Computed values

formula; space group; case; functional; remark; result
bare alpha-quartz SiO₂ (0001) with a siloxane (Si–O–Si) bridged termination; -; "surface O atom (bonded to 2 Si, and to Al of the adsorbate; 0.1 Å above the adsorbate-free surface's top heavy atom) beside intact adsorbed AlMe2Cl, θ = 0.70 nm⁻²"; PBEsol ΔSCF on r²SCAN+rVV10 geometries; its lab check passed, but had no case like this; "core-level O 1s binding energy (from the vacuum level of the adsorbate-free surface, calibrated to one measured line) 539.00 eV; core-level O 1s binding-energy shift (relative to the substrate's own line) 0.71 eV"
diamond cubic Si; Fd-3m; Au on Si's site next to Sn on Si's site, charge 0, spin 1/2, about Cs symmetry, nucleus: Si with 4 Si at 2.36 to 2.37 Å, 3.82 Å from the atom with the most spin, mean of 2 alike; DD-PBE0 on HSE06 geometries; -; net spin on the atom (in its Voronoi cell) 0.018 electrons
monoclinic hafnia; -; tungsten-vacancy pair (W_Hf–V_O), oxygen site having 3 hafnium neighbours, mean distance 2.08 Å, excess of spin-up over spin-down worth 3 μB at charge -1 and 2 μB at charge -2; DD-r²SCAN; the spin is unsure; "transition level above valence band (-1/-2) 5.43 eV; transition level below conduction band (-1/-2) 1.15 eV"
bare monoclinic ZrO₂(001) substrate; -; ordered monolayer of the thiol C8H18S (R-SH → RS* + H*, R = octyl, H* on a surface anion), surface density 3.73 molecules per nm², 1 in each cell; rev-vdW-DF2; "this kind of calculation missed its lab check; such changes were mostly too negative; the surface may rebuild to a lower form"; change in work function on coating (the step in the vacuum level, with no band bending) -1.07 eV
zinc-blende GaP; F-43m; O on P's site next to a vacancy of Ga, charge -1, spin 1/2, about C1 symmetry, nucleus: Ga with 4 P at 2.34 to 2.38 Å, 2.34 Å from the atom with the most spin; HSE06; the isotropic part lacks core polarization; "isotropic ⁶⁹Ga hyperfine coupling a -41.4 MHz; axial ⁶⁹Ga hyperfine coupling b (A∥ = a + 2b) 1.38 MHz"
clean TiN(100) surface after addition of 16.8 Cl/nm²; -; recoil ejection of TiCl3 from the surface, outward momentum normal to the surface imparted to the entire TiCl₃ moiety, attached via 3 Ti–Cl bonds with its Ti lying 1.69 Å beneath the topmost atom, 0.71 nm² simulation cell, 0 K; r²SCAN+rVV10 on r²SCAN geometries; not checked against measurements; frozen-atom removal energy (to take neutral TiCl3 far away with every atom frozen) 3.38 eV
In-Zn-O in the amorphous phase (In:Zn at. ratio 1:1); -; "O atom (bonded to 2 In and 2 Zn; 3.37 Å from the defect) at interstitial H (charge -1; as a hydroxyl; nearest metals Zn at 2.4 Å, Zn at 2.5 Å, Zn at 2.6 Å, Zn at 2.8 Å and In at 3.3 Å)"; LAK on r²SCAN geometries; "such values missed their lab check; a learned potential made the glass; it may ionize in a larger cell; metals trap two of the electrons, and in HSE06 such forms are almost never as stable as charge +1"; quadrupole coupling C_Q of ¹⁷O -0.97 MHz
tantalum mononitride (TaN); P6̄2m; vacancy-mediated migration of vanadium, occupying the Ta lattice site, associated with a missing Ta atom; optB86b-vdW on r²SCAN geometries; "not checked against measurements; may not be converged with the cell's size"; solute-vacancy binding energy (positive if they attract) -0.01 eV